Calculated properties

With DFT (r2SCAN), we obtain for monoclinic Ga3 N2 Sb1 (No. 8) a mean distance from the N site to its 4 nearest neighbours of 2.033 Å.